Computed values

| Compound | Space group | System | Functional | Remark | Result |
|---|---|---|---|---|---|
| mercury niobium oxide Hg₂Nb₂O₇ | Fd3̄m | +1% biaxial (001) strain at constant perpendicular cell length | PBE | - | computed minimum direct band gap 0.966 eV |
| Li-Pb-Bi compound LiPbBi | F4̄3m | - | r2SCAN | - | computed energy band gap 0.00 eV |
| trigonal tellurium | P3₂21 | biaxially strained by +0.8% in the (0001) plane | r2SCAN+D3(BJ) | - | out-of-plane strain normal to (0001) -0.493 % |
| SeSn₂Te | - | sheet, biaxial strain ε∥ = +2% | PBEsol | doubtful: the k-points may have missed a band edge, or a crossing of bands | ionization energy 4.31 eV |
| beryllium cadmium mercury telluride BeCd₂HgTe₄ | Pm | +1.5% biaxial (010) strain at constant perpendicular cell length | PBE | - | mean nearest-neighbour distance 2.689 Å; distance from mercury to the closest atom in its first coordination shell 2.878 Å; longest Hg–neighbour distance in the first coordination sphere 2.906 Å |
| CdAlTlTe4 | I-4 | - | SevenNet-l3i5 (machine-learned potential) | - | volume 35.7 A^3/atom |
| lanthanum platinum bismuthide (LaPtBi) | F4̄3m | in the LuPtBi lattice | HSEsol | - | computed minimum direct band gap 0.430 eV |
| TiSnS4 | Imma | on the lattice of TiSnSe4 | PBEsol | - | mean nearest-neighbour distance 2.488 Å; S-site bond length averaged over the 3 nearest neighbours 2.542 Å |
| magnesium zinc selenide MgZn₃Se₄ | P3m1 | biaxially strained by +4.5% in the (0001) plane | PET-OMAD-S (machine-learned potential) | - | volume 24.7 A^3/atom |
| Ge₂S₅SbSc | P3m1 | biaxially strained by +1% in the (0001) plane | rev-vdW-DF2 | - | volume 21.6 A^3/atom |
| tin bismuth tantalum oxide Sn₂BiTaO₆ | Amm2 | - | r2SCAN | - | average electron effective mass 1.00 mₑ |
| scandium iridium silicide ScIrSi₃ | I4mm | +1.5% [110] uniaxial strain | PBE | - | mean density of states in a window of roughly ±0.2 eV centred on EF 0.311 states/eV per atom; strain-induced change in total energy 1.040 meV atom⁻¹; uniaxial normal stress (compression negative) 1.397 GPa |